[a thermal average over PBEsol's bands (fitted to HSE06's, with spin-orbit coupling)] Bi2O2S [Pnnm]: electron conductivity mass m*_c from the HSE06 band structure = 0.244 m_e, hole conductivity effective mass (HSE06 bands) = 0.960 m_e